{"formula": "the reaction Ni(dmap)2* → Ni(dmap)* + dmap* on Ni/Si-terminated NiSi(111) precovered with 10.4 O per nm²", "case": "1.54 nm² cell, dmap: 1-dimethylamino-2-propoxide", "xc": "rev-vdW-DF2", "remark": "the layer has a lower arrangement that the search missed; the barrier may be far too high, as the path may not begin at the reactant's lowest pose; the surface itself rearranges; counts from the reactant's rearranged layer; the top may be too high, as its layer is in a higher form than the reactant's; may include a further rebuilding of the surface; a lower path may have been missed", "length of the breaking Ni-O bond in the transition state [Å]": 2.09, "abs(ν_imag) at the TS, rigid slab [cm⁻¹]": 78, "net atomic Bader charges summed over the adsorbate in the transition state [e]": -0.79, "zero-point energy correction to the forward activation energy [eV]": -0.04}